First-principles data

tetragonal P42/nmc Hf0.5Zr0.5O2 with Ca and W substituting 3.12% and 3.12% of the cations, respectively, unstressed, disorder represented by a single Hf15Zr15CaWO64 quasirandom cell by r2SCAN+rVV10 -> effective coordination number of W 4.2, mean bond length around W 1.828 angstrom, effective coordination number of O 3.2, mean bond length around O 2.128 angstrom